Calculated properties

hybrid DFT (HSE06) gives Hf5FeS6 (P-31m) (remark: not the ground state) a net magnetic moment μ of 0.4 μ_B/atom.